r²SCAN+rVV10 run on initially clean m-HfO2(001) with 0.9 HBr/nm² adsorbed (rearranged structure), A = 1.05 nm² per surface cell (remark: from a provisional projection) finished: mean H-O ICOHP for added H bonded to 1 O = -9.25 eV, average H–O ICOBI of added H atoms coordinated to 1 O = 0.79